1. In on Ge's site in free-standing monolayer GeS (puckered): dielectric-dependent range-separated hybrid r2SCAN (remark: such values missed their lab check) transition level above valence band (+1/0) 0.95 eV, transition level below conduction band (+1/0) 2.51 eV, transition level relative to the vacuum level (+1/0) -5.19 eV, transition level above valence band (0/-1) 1.71 eV, transition level below conduction band (0/-1) 1.75 eV, transition level relative to the vacuum level (0/-1) -4.43 eV